Calculated properties

According to DFT-PBEsol, Ti2Rh3Cu intermetallic (space group P-3m1) has a V/N of 14 Å³ per atom. At the BEEF-vdW level, Ti2NbCN2 (space group I4mm) shows a calculated bandgap energy of 0.0 eV. According to TPSS, fluorine replacing chlorine in a sheet of ZrSe2Cl2 (25% F substitution) has a calculated largest eigenvalue gap in the neighborhood of the Fermi level of 1.549 eV and a calculated E_LUMO − E_HOMO of 1.549 eV. At the DFT-PBEsol level, europium replacing gadolinium in M-type GdTaO4 (space group C2/c) (substitution level 1/4) shows a net spin magnetic moment per cell of 27 μB and a largest atomic spin magnetic moment of 6.805 μB. At the DFT-HSE06 level, sodium replacing yttrium (site 1 of 2) in cubic Y2O3 (substitution level 1/16) shows a calculated largest eigenvalue gap in the neighborhood of the Fermi level of 4.996 eV, a calculated E_LUMO − E_HOMO of 0.000 eV, a net spin magnetic moment per cell of 2 μB and a largest atomic spin magnetic moment of 0.227 μB. Experiment gives undoped Y2O3 (cubic, Ia-3) a band gap of 5.6 eV. According to rVV10, tungsten arsenide (W5As4) (space group I4/m) (remark: doubtful: it includes the strain energy of another functional's geometry) has an enthalpy of formation of 0.1 eV per atom. According to DFT-HSE06, a (110)-oriented surface of CaYCu2Ga4 intermetallic (space group Amm2) (7.1 Å thick layer) has a calculated bandgap energy of 0.0 eV. At the DFT-PBEsol level, a neutral cobalt vacancy in magnesium cobalt nickel nitride (MgCoNi2N) (space group P4/mmm) (30-atom supercell, referenced to the pure elements) shows a defect formation energy of 0.5 eV. According to DFT-PBEsol, palladium replacing nickel (next to 4 Co, 2 Fe, 2 Mn and 4 Ni) in MnFeCo2Ni4 intermetallic (space group P-4m2) (substitution level 1/16) has a substitutional energy of 0.3 eV. At the PET-MAD-S 1.6 (machine-learned potential) level, B5P2AsBiSb (space group P1) shows a vt (polycrystal) of 4.316 km/s and a ΘD (elastic) of 577.3 K. According to sX-LDA, a (101)-oriented surface of rubidium osmium oxide (Rb2OsO4) (space group I-42m) (10.2 Å thick layer) has a conduction band minimum below the vacuum level of 3.3 eV. According to DFT (LDA), calcium rhodium phosphide (CaRhP) (space group I41md) has a calculated bandgap energy of 0.0 eV. At the DFT-r2SCAN level, iridium replacing cobalt in cobalt nickel copper silicide (CoNiCuSi) (space group F-43m) (substitution level 1/8) shows a density of states N(E) averaged over approximately EF ± 0.4 eV of 0.485 states/eV per atom and a spin polarization near the Fermi level of -15.53 %. According to DFT-HSE06, the (001) surface of CrAsTe (space group P213) (12.5 Å film) has a conduction band minimum below the vacuum level of 4.5 eV. At the vdW-DF-cx level, zinc cadmium selenide (ZnCdSe2) (space group Pmn21) shows a formation energy referenced to the P42/mnm phases of ZnSe and CdSe of -4.394 meV atom⁻¹. At the DFT-r2SCAN level, HfZrTi2Ni4Si4 (space group Cm) shows a V/N of 15 Å³ per atom. According to DFT-PBEsol, Ru substituting for Mo in MoB (space group C2/c) (1 in 14) has a density of states N(E) averaged over approximately EF ± 0.4 eV of 0.447 states/eV per atom. At the rVV10 level, neutral platinum on the selenium site (next to 3 Pt) in SnPt2S2Se4 (space group C2/m) (27-atom supercell, referenced to the pure elements) shows a defect formation energy of 1.2 eV. According to N12, arsenic replacing silicon in LaCu2GeSi (space group I4mm) (substitution level 1/5) (remark: doubtful: it includes the strain energy of another functional's geometry) has a substitutional energy of -0.1 eV. At the optB86b-vdW+SOC level, a (101)-oriented surface of Mg2TiAu3 intermetallic (space group P4/mmm) (6.0 Å thick layer) (remark: doubtful: it includes the strain energy of another functional's geometry) shows a surface energy σ of 1.4 J m⁻². At the BLYP level, Sn2Ge7Si3 (space group Cm) (remark: doubtful: it includes the strain energy of another functional's geometry) shows an enthalpy of formation of 0.2 eV per atom. At the r2SCAN+SOC level, a neutral bismuth vacancy in scandium bismuth antimonide (Sc4BiSb2) (space group I-42d) (28-atom supercell, referenced to the pure elements) (remark: doubtful: it includes the strain energy of another functional's geometry) shows a defect formation energy of 3.2 eV. At the DD-PBE0 level, zirconium replacing magnesium (site 1 of 2) in Mg2SiO4 (space group P-3m1) (substitution level 1/8) (remark: doubtful: the moment doesn't fit the electron count, so bands are partly filled on this k-mesh) shows a calculated largest eigenvalue gap in the neighborhood of the Fermi level of 5.053 eV, a calculated E_LUMO − E_HOMO of 0.000 eV, a net spin magnetic moment per cell of 1.5 μB and a largest atomic spin magnetic moment of 1.133 μB. When undoped Mg2SiO4 (forsterite, Pnma) is measured, the band gap is 8.7 eV (300 K, normal-incidence specular reflectance). At the WC level, CdHgMg2SSe3 (space group Cm) shows a calculated bandgap energy of 0.7 eV.